First-principles data

- Re (P63/mmc), tellurium on a rhenium site at an I2-type (0001) stacking fault: r²SCAN (remark: not checked against measurements; the reference site may not be converged) ΔE_seg (site adjacent to the fault plane, nearest position, negative = segregation favored) 0.109 eV, segregation energy at the lowest-energy site near the fault (negative = bound) -0.058 eV
- reaction SiClBr2I(g) + e⁻ → SiClBrI⁺(g) + Br⁻(g) + e⁻: ωB97M-V//ωB97X-D3(BJ) (remark: not checked against measurements) thermochemical reaction threshold ΔE(0 K) 7.98 eV